DFT results

formula & symmetry & case & theory & workfunction [eV] \\
\hline
CaScCu2Ga2 & P-3m1 & (11-20) surface, 6.4 Å film & vdW-DF & 3.59 \\